Simulation summary

ωB97M-V/SMD//B3LYP-D4 with no outer waters run on aqueous [Pt(C2H3O2)(OH)(H2O)2], square planar, singlet, ligand bound by 1 carboxyl O; ligand, in any protonation state: acetate finished: Pt–O(carboxyl) Wiberg bond index = 0.34, platinum–hydroxo Wiberg bond order (WBO) = 0.51, minimum Pt–water Wiberg bond order = 0.34, highest WBI among the Pt–H2O bonds = 0.39